| Formula | Space group | Theory | Modulus of elasticity in shear [GPa] | E-modulus [GPa] | Lateral contraction ratio ν | Calculated density [g cm⁻³] | Bulk modulus [GPa] | Universal anisotropy |
|---|---|---|---|---|---|---|---|---|
| rubidium nickel tribromide | P6_3/mmc | r²SCAN+U+rVV10 | 6.1 | 16.6 | 0.37 | 4.49 | 21.2 | 18 |
| CuMg2Co3O8 | R3m | r²SCAN+U | 68.0 | 183 | 0.34 | 5.16 | 193 | 1.5 |
| ScNb3C4 | Cmmm | r2SCAN | 205 | 492 | 0.20 | 6.74 | 276 | 0.08 |
| Ti8MoBi2 | C2/m | r2SCAN | 47.1 | 122 | 0.29 | 7.26 | 97.4 | 0.33 |
| Mn4Ga11 | P-1 | r2SCAN | 40.2 | 102 | 0.27 | 7.10 | 72.2 | 0.47 |
| Ba2NiP2 | C2/m | r²SCAN+rVV10 | 32.7 | 82.4 | 0.26 | 5.27 | 57.0 | 0.26 |
| Cr3Pt12Al | P4/mmm | r2SCAN | 88.6 | 237 | 0.34 | 17.7 | 240 | 0.21 |
| DyNiGa2 | Cmcm | r2SCAN | 55.4 | 141 | 0.27 | 8.83 | 99.3 | 0.82 |
| Ti4Mo | I4/m | r2SCAN | 41.3 | 111 | 0.35 | 5.66 | 121 | 0.40 |
| MnFe2Zn6 | C2/m | r2SCAN | 38.0 | 102 | 0.35 | 7.69 | 110 | 8.8 |
| cubic UNi2Sn | - | r2SCAN | 36.8 | 101 | 0.37 | 11.5 | 134 | 0.42 |
| V2Fe3Al3 | Immm | r2SCAN | 92.5 | 222 | 0.20 | 5.67 | 123 | 0.85 |